Simulation summary

Q: What does DD-PBE0 on HSE06 geometries give for Co on Al's site in wurtzite AlN in P63mc (charge -2, spin 1, about C1 symmetry, nucleus: N with 3 Al at 1.81 to 1.82 Å and 1 Co at 2.11 Å, 2.11 Å from the atom with the most spin) (remark: the sign means little, as η is near 1)?
A: The ¹⁴N nuclear quadrupole coupling constant is -0.37 MHz.

Q: What does r2SCAN on HSE06 geometries give for Al substituting for B complexed with B on the N site (AlB–BN) in h-BN in P63/mmc (at the measured lattice, charge +1, spin 1/2, about Cs symmetry, nucleus: N with 3 B at 1.40 to 1.46 Å, 2.71 Å from the atom with the most spin, mean of 2 alike)?
A: The ¹⁴N nuclear quadrupole coupling constant is 0.56 MHz and the spin density integrated over the atom's Voronoi cell is 0.041 electrons.

Task: estimate the r2SCAN on HSE06 geometries result for Ge substituting for Si complexed with P substituting for Si (GeSi–PSi) in β-Si3N4 in P63/m (charge 0, spin 1/2, about C1 symmetry, nucleus: N with 2 Si at 1.70 to 1.71 Å and 1 Ge at 1.86 Å, 1.86 Å from the atom with the most spin) (remark: this charge is never the stable one).
Answer: ¹⁴N nuclear quadrupole coupling constant -2.45 MHz and spin density integrated over the atom's Voronoi cell 0.031 electrons